Simulation summary

- clean Ge(001)-(2×1) surface, ε_xx = ε_yy = −3.0%, reaction AsH3(g) → AsH2* + H* (dissociative adsorption) at the two atoms of one dimer (bare Ge and bare Ge), 2.41 nm² surface cell: r2SCAN+rVV10 length of the new As-Ge bond in the product 2.44 Å, length of the new H-Ge bond in the product 1.54 Å